Computed values

Task: estimate the WC result for Li₄NCl (R-3m) (ε_biax = +3% in the (10-10) plane).
Answer: theoretical VBM–CBM gap 1.56 eV

Task: estimate the MACE-MPA-0 (machine-learned potential) result for Zr₂Co₂GeSb (I-42d).
Answer: lowest Γ-point phonon frequency excluding acoustic modes (imaginary reported as negative) 93.20 cm^-1

Q: What does r2SCAN give for CoPtGeSi (Pmc2₁) (applied [001]–[100] shear of +3.6%)?
A: The mean nearest-neighbour (NN) spacing is 2.338 Å, the smallest first-neighbour distance of cobalt is 2.295 Å and the d_max from Co to its first coordination shell is 2.925 Å.

Q: What does PBEsol give for InGeBi (Cm) (at the lattice parameters of InGeSb)?
A: The density of states within about 0.2 eV of the Fermi energy is 0.413 states/eV per atom, the Voigt–Reuss–Hill shear modulus is 21.80 GPa, the Young's modulus (Voigt–Reuss–Hill average) is 59.45 GPa, the Poisson's ratio (Voigt–Reuss–Hill average) is 0.364, the polycrystalline longitudinal elastic wave velocity v_l is 3.340 km s⁻¹ and the transverse elastic wave velocity in the polycrystal is 1.546 km s⁻¹.

Q: What does r2SCANh give for In₃GaAl₂As₆ (Cm) (ε_biax = +1.2% in the (001) plane)?
A: The theoretical VBM–CBM gap is 1.19 eV.

Task: estimate the PET-OMat-S (machine-learned potential) result for Mn₂V₃AlS₈ (R-3m).
Answer: E_form -0.84 eV per atom

Task: estimate the optPBE-vdW result for In2Ga3As3Sb2 (R3m) (+1.5% uniaxial strain along [0001], other dimensions held).
Answer: theoretical VBM–CBM gap 0.00 eV

Task: estimate the PBEsol0 result for C3H6CrN2O6 (P21/m) (-0.75% biaxial strain in the (001) plane).
Answer: theoretical VBM–CBM gap 3.60 eV

Q: What does TASK give for MgCd₂Hg₂Te₅ (I-4m2) (-2% uniaxial strain parallel to [001])?
A: The theoretical VBM–CBM gap is 1.07 eV.

Q: What does PBEsol give for Au₆InSn₂ (C2/m)?
A: The cell length a is 8.583 Å, the length of lattice vector b is 4.938 Å, the length of lattice vector c is 8.644 Å, the mass density is 14.40 g/cm^3, the mean nearest-neighbour (NN) spacing is 2.834 Å and the conventional unit-cell parameter β is 105.1 deg.

Task: estimate the PBEsol result for Os₂B₃ (P6₃/mmc).
Answer: V/N 9.5 Å³ per atom

Q: What does revM06 give for Bi₃SbV₄O₁₆ (P2) (ε_biax = +0.8% in the (100) plane)?
A: The theoretical direct band gap is 4.872 eV.

Q: What does HSE06 give for WNi7 (I4/mmm) (remark: doubtful: it includes the strain energy of another functional's geometry)?
A: The E_form is 0.17 eV per atom.

Task: estimate the r2SCAN+D3(BJ) result for C₁₆H₂₀Te₂ (P-1).
Answer: E_form -0.06 eV per atom

Task: estimate the PBEsol result for BaTa₃O₈ (P2₁/m).
Answer: mean first-shell distance ⟨R⟩ for the Ta site 1.879 Å

Q: What does rVV10+SOC give for RuCo₄ (I4/m)?
A: The magnetic moment per atom is 0.66 μ_B/atom.